Computed values

| Compound | Symmetry | System | Theory | Result |
|---|---|---|---|---|
| HfTiS2Se2 | - | Ta substituting for Hf in a sheet, 1 in 6 | r²SCAN | lattice constant a 3.588 Å; lattice constant b 6.212 Å; height between the outermost atoms 3.021 Å; mean distance from the doped site to its 6 nearest neighbours 2.520 Å; change in area per atom -1.179 % |
| Zr-Ni-Ga compound ZrNi4Ga | F-43m, no. 216 | point defect Cd_Ga, 1/4 substitution | r²SCAN | lattice constant a 6.757 Å; mean distance from the doped site to its 16 nearest neighbours 2.854 Å; change in volume per atom 1.186 % |
| V4In2CN | P-3m1 | O substituting for N, 1 in 4 | r²SCAN | lattice constant a 3.021 Å; lattice constant c 13.35 Å; mean distance from the doped site to its 6 nearest neighbours 2.037 Å; change in volume per atom 0.435 % |
| chalcopyrite AGSe | - | point defect Zn_Ga, 1/10 substitution | r²SCAN | lattice constant a 6.000 Å; lattice constant c 11.02 Å; mean distance from the doped site to its 4 nearest neighbours 2.442 Å; change in volume per atom -0.298 % |
| Ag-Al compound AgAl4 | I4/mmm, no. 139 | - | r²SCAN | lattice constant a 2.868 Å; lattice constant c 19.60 Å; density 4.447 g/cm³; mean distance to the nearest neighbour 2.813 Å; shortest distance between two atoms 2.802 Å |
| MgAu2F8 (magnesium gold fluoride) | C2/m, no. 12 | - | HSE06+D3 | lattice constant a 8.939 Å; lattice constant b 6.468 Å; lattice constant c 5.452 Å |
| Br2CdCl2Rb2 | I4/mmm, no. 139 | - | HSE | lattice constant a 5.296 Å; lattice constant c 17.04 Å; density 3.572 g/cm³; mean distance to the nearest neighbour 2.910 Å; mean distance from Rb to its 9 nearest neighbours 3.622 Å |
| Pt-Cu compound Pt5Cu3 | P1, no. 1 | point defect Co_Pt (site 4 of 5), 1/15 substitution | r²SCAN | lattice constant a 4.680 Å; lattice constant b 4.664 Å; lattice constant c 5.402 Å; mean distance from the doped site to its 12 nearest neighbours 2.672 Å; change in volume per atom -0.984 % |
| CaClSTl | R3m, no. 160 | - | rev-vdW-DF2 | lattice constant a 4.057 Å; lattice constant c 23.33 Å; density 4.674 g/cm³; mean distance to the nearest neighbour 2.842 Å; mean spacing of the layers 7.775 Å |
| Mg-Y-Cu compound MgYCu | P-62m, no. 189 | point defect Lu_Y, 5.56% Lu doping | r²SCAN | lattice constant a 7.474 Å; lattice constant c 3.952 Å; mean distance from the doped site to its 11 nearest neighbours 3.148 Å; change in volume per atom -0.276 % |
| Ni6In2N (nickel indium nitride) | Fm-3m, no. 225 | - | r²SCAN | lattice constant a 7.532 Å; density 9.263 g/cm³; mean distance to the nearest neighbour 2.063 Å; shortest distance between two atoms 1.892 Å |
| silicon carbide | Cm, no. 8 | point defect P_Si (site 7 of 7), 14.3% P doping | r²SCAN | lattice constant a 24.14 Å; lattice constant b 2.962 Å; lattice constant c 4.227 Å; mean distance from the doped site to its 4 nearest neighbours 1.786 Å; change in volume per atom 0.729 % |
| PS4Sc5 | Immm, no. 71 | - | r²SCAN | lattice constant a 3.702 Å; lattice constant b 5.230 Å; lattice constant c 18.50 Å; density 3.560 g/cm³; mean distance to the nearest neighbour 2.603 Å; shortest distance between two atoms 2.587 Å |
| Ag2MnSnS4 | I-42m | Al substituting for Sn, 1 in 4 | GGA-PBEsol | lattice constant a 5.513 Å; lattice constant c 11.59 Å; mean distance from the doped site to its 4 nearest neighbours 2.276 Å; change in volume per atom -2.295 % |
| HfS2Se2Ta | Cm, no. 8 | - | r2SCAN+D3(BJ) | lattice constant a 13.68 Å; lattice constant b 3.547 Å; lattice constant c 12.31 Å; density 7.268 g/cm³; mean distance to the nearest neighbour 2.529 Å; β of the conventional cell 117.1 ° |
| PtAg2 | P-3m1 | - | r²SCAN | lattice constant a 2.818 Å; lattice constant c 7.119 Å; density 13.94 g/cm³; mean distance to the nearest neighbour 2.818 Å; shortest distance between two atoms 2.818 Å |